- transition state of the gas-phase reaction HfCpCl3 + Si(OH)(OSiH3)3 → Hf(OH)Cl3 + Si(OSiH3)3(cyclo[CHCHCHCHCH]), singlet path; second reactant: a molecular model of a lone silanol; surface modeled: silica: ωB97X-D3(BJ) (remark: another of the model's groups binds in the highest saddle, which may lie too low) Si-C distance (forming bond) 2.63 Å, Mayer bond index for the forming Si-C bond 0.27
- Si diffusion along the Σ3 (112)[1-10] symmetric tilt grain boundary in bcc W: r2SCAN (remark: this method missed its lab check) ΔE_sub of Si relative to the most stable Si state there 0.00 eV, E(Si_W + V_W pair) − E(most stable Si state there) 2.73 eV
- hydrogen abstraction from H2O2* by acac*, yielding OOH* and Hacac*, on Pt(111), Hacac: acetylacetone (enol), acac: acetylacetonate: harmonic transition-state theory on optB88-vdW//rev-vdW-DF2 (remark: the same calculation in rev-vdW-DF2 missed its lab check on barriers) log10 k_b (s⁻¹ per site, unit coverages) at 300 °C 13.1
- an O vacancy holding one H in amorphous In-Sc oxide (In:Sc = 5:1): r2SCAN (remark: a learned potential made the glass; not checked against measurements; leaves out levels buried in the valence band; some of its traps are shallow in r2SCAN, and may ionise in a larger cell) standard deviation across sites of the occupied Kohn–Sham defect state energy, in the -1 charge state 0.31 eV
- amorphous In-Ga oxide (In:Ga = 1:5), Ga atom (bonded to 4 O; 2.32 Å from the defect) at interstitial H (charge -1; as H on metal; nearest metals Ga at 1.7 Å, In at 1.8 Å, Ga at 2.3 Å, In at 2.8 Å and Ga at 3.6 Å): r2SCAN (remark: such values missed their lab check; a learned potential made the glass; usually not the lowest form at this charge) C_Q (e²qQ/h) of ⁷¹Ga 23.4 MHz, quadrupolar asymmetry parameter η_Q 0.21
- decomposition of HBr* to Br* and H* on Si-terminated HfSi(210) (b < c < a): optB88-vdW//rev-vdW-DF2 (remark: the same calculation in rev-vdW-DF2 missed its lab check; the saddle is mainly another motion than the bond's breaking) activation energy from the adsorbed reactant 0.03 eV, apparent activation energy relative to the gas-phase reactant -0.59 eV
- bare (0001) face of beta-Si3N4, surface Si atom (bonded to 3 N, and to F of the adsorbate; 0.2 Å below the adsorbate-free surface's top heavy atom) beside reacted BF3 (split into BF2 (on N and Si) and F (on Si)), adsorbate coverage of 0.67 per nm²: r2SCAN on r2SCAN+rVV10 geometries (remark: the surface is metastable, as it has a lower form; other products may be lower) initial-state Bader charge of Si (no core hole) 3.13 e, Bader charge on Si in the core-hole state, including the charge of the hole 3.16 e
- dissociation of adsorbed NH3 into adsorbed NH2 and H on F-precovered Ru(0001) (11.8 F atoms per nm²), simulation cell of 1.02 nm² in the surface plane: RPBE//rev-vdW-DF2 (remark: the barrier may be too high, as the path starts above the reactants' lowest state) activation energy from the adsorbed reactant 2.75 eV, E_TS − E(separately adsorbed products) 0.88 eV, apparent activation energy relative to the gas-phase reactant 1.32 eV, transition-state destabilization relative to the clean surface, both energies referenced to the gas (positive = less stable) 0.60 eV
- Cu2O (No. 224), Ti_Cu: HSE06 (remark: spin-orbit coupling matters here, and is left out; less sure for a partly filled d or f shell; this method missed its lab check) trap level E_t − E_v (1+/0) 1.66 eV, trap depth E_c − E_t (1+/0) 0.37 eV
- P impurity at the Σ7 (321)[-111] symmetric tilt grain boundary of face-centered cubic Cu, 1 solute atom per 0.96 nm²: PBEsol (remark: only its sign in r2SCAN was checked against measurements) Rice-Wang ΔW_sep per solute, most favorable free-surface site on either side of the fracture (< 0 embrittling) -0.51 eV
- HCl/Si-terminated NbSi2(10-12) with an Cl precoverage of 9.1 nm⁻², simulation cell of 1.53 nm² in the surface plane: RPBE//rev-vdW-DF2 (remark: the same calculation in rev-vdW-DF2 missed its lab check on clean surfaces; the surface itself rearranges; the layer rearranges into a lower form than its reference; the search may have missed a lower arrangement of the layer; may include a further rebuilding of the surface) ΔE_ads (negative for stable adsorption) 0.02 eV, adsorption energy difference from the bare surface (positive if weaker) 0.00 eV
- zircon-type HfSiO4, N_O-Si_Hf pair, charge -2, spin 1/2, about C1 symmetry, nucleus: O with 2 Si at 1.65 to 1.79 Å and 1 Hf at 2.22 Å, 1.79 Å from the atom with the most spin: r2SCAN on HSE06 geometries eQV_zz/h at the ¹⁷O nucleus 3.77 MHz, spin-up minus spin-down electron count in the atom's Voronoi cell 0.034 electrons
- α-AlF3(01-12) decorated with a single added AlF3 unit, ligand transfer F* + B(CH3)3 → CH3* + BF(CH3)2, which hands CH3 to the added Al atom (originally bonded to 5 F), lateral cell area of 1.92 nm²: transition-state theory on rev-vdW-DF2//r2SCAN+rVV10 (remark: r2SCAN+rVV10 missed its lab check on barriers; a higher saddle may lie on the way; the saddle covers only a later part of the step) log10 of the rate of passing over the activation barrier in s⁻¹ per available site, gas reactant at 1 Torr, 150 °C -7.1, log10 of the rate of passing over the activation barrier in s⁻¹ per available site, gas reactant at 1 Torr, 250 °C -5.6, log10 of the rate of passing over the activation barrier in s⁻¹ per available site, gas reactant at 1 Torr, 350 °C -4.5, log10 of the kinetic constant in s⁻¹ for the adsorbed molecule passing over the barrier at 150 °C -0.3, log10 of the kinetic constant in s⁻¹ for the adsorbed molecule passing over the barrier at 250 °C 2.3, log10 of the kinetic constant in s⁻¹ for the adsorbed molecule passing over the barrier at 350 °C 4.0
- ZrSi2 (No. 63), C49, cell axes c < a < b, shear loading in the (010)[100] system with the other stress components held at zero: r2SCAN min. phonon freq. (17.5% shear strain, small-supercell q-points, excl. Γ acoustic modes, imaginary if < 0) 2.37 THz
- sinoite (Si2N2O), Mn_Si, M_tot = 4 μ_B at q = -1, M_tot = 5 μ_B at q = -2: DD-r2SCAN (remark: such values missed their lab check) vertical emission energy for radiative electron capture at charge state -1 2.55 eV, vertical optical transition energy for electron ionization at q = -2 4.79 eV, vertical luminescence energy for valence-band hole capture, initial defect charge -2 3.26 eV, vertical photoionization energy for hole emission from charge state -1 5.50 eV
- reaction SiHCl3* → SiCl3* + H* on Si-terminated PtSi(011) (axes b < a < c) precovered with 15.8 Si per nm², simulation cell of 1.58 nm² in the surface plane: harmonic transition-state theory on rev-vdW-DF2 (remark: this method missed its lab check on clean surfaces' barriers; the saddle has no imaginary mode on a rigid slab; the search may have missed a lower arrangement of the layer; may be too fast, as any rise to the separated fragments isn't counted) log10 k_f(200 °C) in s⁻¹ 5.1, log10 k_f(300 °C) in s⁻¹ 6.3, log10 k_f(400 °C) in s⁻¹ 7.0, log10 γ at 300 °C, γ = reaction probability per gas-surface collision -6.2
- SrO-terminated (001) surface of tetragonal SrTiO3, bare before adsorbing 5.0 HF per nm², removal of one surface atom as H2O(g), lateral cell area of 1.21 nm²: HSE06//r2SCAN+rVV10 (remark: not checked against measurements; a rebuilt layer, which a real surface needn't reach; an upper bound) ΔE_removal at the most favorable site found, with any ligands drawn from the surface 1.19 eV
- the gas-phase dissociative electron attachment e⁻ + RhCp(N2) → Rh(N2)⁻ + Cp: CCSD(T)//ωB97X-D3(BJ) (remark: not checked against measurements; some of this molecule's thresholds have a large triples correction; a ground state's spin is unsure) 0 K thermochemical limit for the reaction 2.21 eV
- Mo(C6H6)2* → Mo(C6H6)* + C6H6* on NH-precovered Mo(321) (10.8 NH/nm²), simulation cell of 1.67 nm² in the surface plane: harmonic transition-state theory on RPBE//rev-vdW-DF2 (remark: an adsorbed state may be short-lived; it may split as it lands; a lower path may have been missed; may be too fast, as any rise to the separated fragments isn't counted; the reactant is unbound in this method, so this means little) log10 k_f(200 °C) in s⁻¹ -11.5, log10 k_f(300 °C) in s⁻¹ -7.4, log10 k_f(400 °C) in s⁻¹ -4.6
- 1L WSe2 covered by amorphous HfO2, O atom (bonded to 3 Hf at 1.98 to 2.18 Å; 5.1 Å from the defect's centre; 3.3 Å into the amorphous HfO2 from the interface) at a Se vacancy with added 2 F (charge -1; spin moment 1 μB; 1.3 Å into the monolayer WSe2 from the interface) in a stack: HSE06 ΔSCF on HSE06+D3(BJ) geometries (remark: atoms' shifts narrowly missed their lab check; one small model of the interface; the mean of any spin-split line) O 1s core-electron binding energy shift (ΔCEBE), zeroed at the interior average of the amorphous HfO2 film without the defect -0.13 eV
- amorphous In-Ga-Zn oxide (In:Ga:Zn = 2:1:2), O atom (neighbours Zn at 1.86 Å (which has 4 O), Zn at 1.89 Å (4 O), In at 2.10 Å (6 O)), defect-free, quenched sample 6, 1 eV broadening, energy scale calibrated to ZnO's measured peak: LAK with a full core hole on r2SCAN geometries (remark: such values missed their lab check; a learned potential made the glass) X-ray absorption onset E_onset at the O K edge (0.25 Mb criterion) 531.27 eV, O K-edge XAS centroid (528–548 eV) 538.62 eV, energy position of peak 1 of 4 in the O K-edge X-ray absorption near-edge structure 533.7 eV, hν at the 2nd of 4 O K-edge absorption maxima 538.2 eV, O K-edge XANES peak position (peak 3 of 4) 540.5 eV, O K-edge XAS peak position (4th of 4 peaks) 546.9 eV
- diamond-cubic Ge (No. 227), Re_Ge, ground-state structure at each charge state q: HSE06 (remark: a charge isn't stable at this strain) defect level (0/-1) above E_v with +2% biaxial strain in the (001) plane, in the energetically preferred orientation -0.034 eV
- 4H-SiC (P63mc), Al on Si's site next to Cl on C's site, 4H polytype, charge +2, on the Si site with 4 C at 1.88 to 1.89 Å and the C site with 4 Si at 1.89 Å, atom: Al with 3 C at 1.91 Å and 1 Cl at 2.38 Å, part of the defect: HSE06 ΔSCF on r2SCAN geometries (remark: such values missed their lab check, which had only other elements) Al 2p core-level binding energy shift relative to substitutional Al on the Si site in charge state -1 1.99 eV
- NbAs (No. 109), self-supporting film (orientation (112), thickness 0.68 nm), thickness: 6 atomic layers, non-equivalent faces, top termination: Nb, top-side adsorbate: Cl (ordered, 3.2 atoms/nm²), T = 300 K, J ∥ [1-10], projection: atomic spheres: r2SCAN (remark: magnetic here, unlike the bulk, perhaps spuriously; functionals differ widely on its moments; very sensitive to the Fermi level) ballistic conductance projected onto the Cl adsorbate, normalized to the total 1.3 %, fraction of the ballistic conductance carried by layer 1 from the top (Nb) 43.8 %, fraction of the ballistic conductance carried by layer 2 from the top (As) 5.4 %, fraction of the ballistic conductance carried by layer 3 from the top (Nb) 22.4 %, fraction of the ballistic conductance carried by layer 4 from the top (As) 2.0 %, fraction of the ballistic conductance carried by layer 5 from the top (Nb) 23.5 %